[PET-MAD-S 1.6 (machine-learned potential)] TaNbN2 (Pmm2): formation energy = -1.37 eV atom⁻¹